- monoclinic Ti4ScBa5O15 (Cm): r2SCAN plasma frequency 1.02 eV, rms Fermi velocity 1.37 ×10⁵ m/s, resistivity times mean free path 72.8 ×10⁻¹⁶ Ω m², lowest plasma frequency 0.76 eV, highest plasma frequency 1.29 eV, resistivity times mean free path along best axis 55.7 ×10⁻¹⁶ Ω m²
- hexagonal GaZnFe4C2 (P-6m2): r2SCAN plasma frequency 2.32 eV, rms Fermi velocity 3.74 ×10⁵ m/s, resistivity times mean free path 34.3 ×10⁻¹⁶ Ω m², lowest plasma frequency 0.68 eV, highest plasma frequency 2.81 eV, resistivity times mean free path along best axis 23.5 ×10⁻¹⁶ Ω m²
- orthorhombic AgCuBa2 (Pmc21): r2SCAN plasma frequency 2.39 eV, rms Fermi velocity 3.43 ×10⁵ m/s, resistivity times mean free path 31.6 ×10⁻¹⁶ Ω m², lowest plasma frequency 2.16 eV, highest plasma frequency 2.64 eV, resistivity times mean free path along best axis 27.1 ×10⁻¹⁶ Ω m²
- Sr3Ir7Ga2 (R-3m): r2SCAN plasma frequency 2.25 eV, rms Fermi velocity 3.03 ×10⁵ m/s, resistivity times mean free path 31.3 ×10⁻¹⁶ Ω m², lowest plasma frequency 1.59 eV, highest plasma frequency 2.52 eV, resistivity times mean free path along best axis 25.0 ×10⁻¹⁶ Ω m²
- cubic Cu2PtPd (Fm-3m): r2SCAN plasma frequency 5.78 eV, rms Fermi velocity 4.01 ×10⁵ m/s, resistivity times mean free path 8.44 ×10⁻¹⁶ Ω m²
- orthorhombic Zn2Rh2La3Si4 (Immm): r2SCAN plasma frequency 3.43 eV, rms Fermi velocity 4.15 ×10⁵ m/s, resistivity times mean free path 19.0 ×10⁻¹⁶ Ω m², lowest plasma frequency 2.95 eV, highest plasma frequency 4.16 eV, resistivity times mean free path along best axis 14.4 ×10⁻¹⁶ Ω m²
- rhombohedral Ni9HfY2 (R-3m): r2SCAN plasma frequency 2.67 eV, rms Fermi velocity 2.10 ×10⁵ m/s, resistivity times mean free path 17.9 ×10⁻¹⁶ Ω m², lowest plasma frequency 2.59 eV, highest plasma frequency 2.71 eV, resistivity times mean free path along best axis 17.7 ×10⁻¹⁶ Ω m²
- tetragonal NiTaHf2 (P4/mmm): r2SCAN plasma frequency 3.65 eV, rms Fermi velocity 3.68 ×10⁵ m/s, resistivity times mean free path 15.3 ×10⁻¹⁶ Ω m², lowest plasma frequency 2.85 eV, highest plasma frequency 3.99 eV, resistivity times mean free path along best axis 13.2 ×10⁻¹⁶ Ω m²